HSE06 on r2SCAN geometries gives an O atom (of a hydroxyl; neighbours In at 2.19 Å (which has 6 O), In at 2.20 Å (6 O); H at 0.965 Å; 0.97 Å from the defect) at interstitial H (charge +1; as a hydroxyl; nearest metals In at 2.7 Å, In at 2.7 Å, Ga at 2.9 Å, In at 3.6 Å and Ga at 4.0 Å) in low-density a-InGaZnO$_4$ (ρ = 5.53 g/cm³) (remark: such values missed their lab check; a learned potential made the glass; the sign means little, as η is near 1) a quadrupole coupling C_Q of ¹⁷O of -6.33 MHz and a field-gradient asymmetry η of 0.90.